Calculated properties

Crystal & Case & Functional & Remark & E$_{sol}$ (from rutile TiO$_2$, releasing m-ZrO$_2$) [eV per Ti] & Δ(E$_{vac}$,near − E$_{vac}$,far) on doping (faces near to and far from the dopants) [eV] \\
\hline
a free-standing (111) film of 6 cation layers cut from monoclinic (P21/c) ZrO2 & bare, doped with 1 Ti for Zr per 49 Å² cell, dopants in the second cation layer & r2SCAN on r2SCAN+rVV10 geometries & not checked against measurements & 0.196 & 0.13 \\